DFT results

compound, space group, theory, remark, enthalpy of mixing ΔH_mix from the R3m end members HfTa₂MoC₃ and ZrTa₂MoC₃ [meV atom⁻¹]
ordered Hf₀.₅Zr₀.₅Ta₂MoC₃, "Pm, monoclinic", r2SCAN+SOC, doubtful: it includes the strain energy of another functional's geometry, 0.726